Computed values

Formula & Symmetry & Method & Surface formation energy of the most favourable termination of the easiest face at the N-rich extreme [J/m2] \\
\hline
orthorhombic LaNi$_{2}$AsN & Cmcm & r2SCAN meta-GGA & 0.94 \\